First-principles data

CsPuSnI6 [P312, trigonal] | r²SCAN+U | calculated lowest direct bandgap 1.49 eV | bandgap calculated with spin–orbit coupling (SOC) 1.47 eV
Fe2(NH3)10OCl4·8NH3 [P-1] | r²SCAN+U+rVV10 | band-gap shift per unit pressure -39.9 meV/GPa | calculated bandgap volume deformation potential αV 0.58 eV | calculated aV (lowest direct gap) 0.57 eV | slope of ln(magnetic moment) vs. ln(volume) 0.00 | bulk modulus of elasticity 14.4 GPa
RbAsF6 [R-3] | r²SCAN + spin-orbit coupling | spin-orbit-induced spin splitting in the valence band 0.00 meV | valence-band spin-splitting strength αv 0.00 eV Å | CB spin splitting 0.00 meV | k-linear conduction-band spin-splitting coefficient 0.00 eV Å
Cu3WSe4 [P-43m] | r2SCAN | calculated band gap Eg 0.0 eV